Calculated properties

compound & space group & system & method & remark & result & measured \\
\hline
K6ZnCdH10 & I-42m & +1% biaxial strain in the (001) plane & PET-OMat-S (machine-learned potential) & - & strain energy per atom 0.303 meV atom⁻¹; average in-plane stress (σ_xx + σ_yy)/2 (tensile > 0) 0.252 GPa & - \\
AsGeNiZr & P4/nmm & under 8 GPa & TASK & doubtful: the run may have ended in a false, metastable or unconverged electronic or spin state & magnetic moment per atom 0.04 Bohr magnetons per atom & - \\
selenium(IV) oxide & Pmc21 & under biaxial strain of -0.75% in the (100) plane & TASK & - & strong-absorption onset (α = 10 μm⁻¹) 5.116 eV; 589 nm reflectivity 10.37 %; optical constant n at 589 nm 1.950; extinction coefficient k at 589 nm 0.000; optical constant n at 193 nm 2.212; extinction coefficient k at 193 nm 1.069 & unstrained SeO2 (P42/mbc): refractive index = 1.76 (at 589 nm) \\
Ge4Ni2Ru5 & P3m1 & - & PBEsol+DMFT & - & maximum long-time d-shell magnetic moment in the paramagnetic phase 0.440 μ_B; largest unscreened (instantaneous) d-shell local moment 1.631 μ_B; quasi-particle mass in units of the bare band mass 1.365 & - \\
NiSiV & Pnma & - & AM05 & - & volume 11.8 Å³ per atom & - \\
Al2AuPd & P-3m1 & - & DFT-HSE06 & doubtful: it includes the strain energy of another functional's geometry & E_f -0.57 eV atom⁻¹ & - \\
Se3Ta2 & P21/m & uniaxial [100] strain of +1% & DFT-HSE06 & - & density of states within about 0.2 eV of the Fermi energy 0.290 states/eV per atom & - \\
In2B2As3Sb & Fmm2 & - & PBEsol+D3(BJ) & - & density of states within about 0.2 eV of the Fermi energy 0.081 states/eV per atom & - \\